DFT results

* AlV2N (space group #166): PET-OMat-S (machine-learned potential) bulk modulus B0 154 GPa
* Ni6Pt2CoFe3 (space group #6): EAM (force field) bulk modulus B0 181 GPa
* BaGaAl (space group P-6m2): MACE-MPA-0 (machine-learned potential) bulk modulus B0 35 GPa
* AlFe2Si (space group #123): MACE-MPA-0 (machine-learned potential) bulk modulus B0 226 GPa
* Li5CaZn5Sn (space group Cm): GGA-PBEsol bulk modulus B0 35 GPa
* Ga2Te2S3 (space group #12): rev-vdW-DF2 bulk modulus B0 22 GPa
* Al3GaN2P2 (space group #8): PET-OMAD-S (machine-learned potential) bulk modulus B0 114 GPa
* MoPt2Cu (space group P4/mmm): PET-OMat-S (machine-learned potential) bulk modulus B0 208 GPa
* HfSc4N4 (space group #166): GGA-PBEsol bulk modulus B0 164 GPa
* Ga2Rb2As2O (space group #12): r2SCAN meta-GGA bulk modulus B0 34 GPa
* SnBa4S5 (space group #87): PET-OMat-S (machine-learned potential) bulk modulus B0 42 GPa
* PbGe3Si14C2 (space group #6): PET-MAD-S 1.6 (machine-learned potential) bulk modulus B0 85 GPa
* Ni2WTi3 (space group #123): GGA-PBEsol bulk modulus B0 179 GPa
* Ge2Si7C (space group #44): PET-MAD-S 1.6+D3(BJ) (machine-learned potential) bulk modulus B0 99 GPa
* CuK2Rb3P2 (space group #166): HISS bulk modulus B0 20 GPa
* W4Ta3Mo9 (space group Pm-3m): PET-OMat-S (machine-learned potential) bulk modulus B0 254 GPa